{"compound": "HfSn2O6", "space_group": "Cmmm", "method": "r2SCAN meta-GGA", "bulk modulus K [GPa]": 213}
{"compound": "Ni5Si4", "space_group": "P2_1/m", "method": "r2SCAN meta-GGA", "bulk modulus K [GPa]": 177}